DFT results

At the r2SCAN on r2SCAN+rVV10 geometries level, a surface Ni atom (bonded to 4 Si, and to Cl and W of the adsorbate; 0.3 Å above the adsorbate-free surface's top heavy atom) beside intact adsorbed WOCl4 on bare NiSi(010), in the setting Pnma, whose b is the shortest axis (coverage 0.89 per nm²) (remark: the thin slab distorts; the surface is metastable, as it has a lower form; at best metastable, as a reacted form is lower) shows a Bader charge of Ni (ground state) of -0.35 e and a Bader charge of Ni (with the core hole, counting its charge) of 0.00 e.